First-principles data

[r2SCAN meta-GGA] CsNiMnF6 (Imma): cell volume per atom = 15.3 Å3/atom
[r2SCAN meta-GGA] HfCuGa (P63/mmc): cell volume per atom = 16.0 Å3/atom
[DFT (PBE)] Sc4Ir7Ge6 (Im-3m): calculated density = 11.82 g/cm³, energy of cohesion = 6.15 eV atom⁻¹, electronic density of states at the Fermi level N(E_F) = 0.42 per eV per atom
[HSE06 hybrid DFT] Ba6Ho3AlO12 (P2/c) (remark: 4f moments left out): net spin moment = 0.00 μB per atom
[DFT (PBEsol)] RbMn2AsPo (I4mm): ΔH_f = -0.21 eV atom⁻¹
[r2SCAN meta-GGA] Ce2Rh2In (P4/mbm): bulk modulus B = 97 GPa
[r2SCAN+U+rVV10] Cr(OH)Cl2·H2O (Cm): ΔH_f = -1.31 eV atom⁻¹
[HSE06 hybrid DFT] K3Au3Sb2 (R-3m): computed band gap E_g = 1.54 eV
[DFT (PBE)] ScFeCo2B2 (Cmmm): net spin moment = 0.20 μB per atom
[PBEsol against the same structure] NaSbO3 (R-3c), compare: structure: E − E_ref (PBEsol, ref: lower-energy structure in the trial report) = 81 meV per atom
[r2SCAN meta-GGA] Gd3Pd4 (R-3): calculated density = 10.11 g/cm³, energy above the convex hull of competing phases = -9 meV per atom, energy of cohesion = 4.93 eV atom⁻¹, electronic density of states at the Fermi level N(E_F) = 0.43 per eV per atom
[r2SCAN meta-GGA] ScCoGe (Pnma): modulus of the electron spin polarization P(E_F) = 26 %